Computed values

HSE run on LaTeSe2O(100) surface in P4/nmm, slab thickness = 8.2 Å (remark: doubtful: it includes the strain energy of another functional's geometry) finished: specific surface energy = 0.61 J/m^2
GGA-PBEsol run on TiFeIrGa(110) surface in F-43m, slab thickness = 10.5 Å finished: specific surface energy = 2.50 J/m^2
GGA-PBEsol run on Sc2PBi(11-20) surface in P6_3/mmc, slab thickness = 5.7 Å finished: specific surface energy = 1.32 J/m^2
r2SCAN+rVV10 run on ScCo2(10-10) surface in P6_3/mmc, slab thickness = 12.4 Å (remark: doubtful: it includes the strain energy of another functional's geometry) finished: specific surface energy = 2.13 J/m^2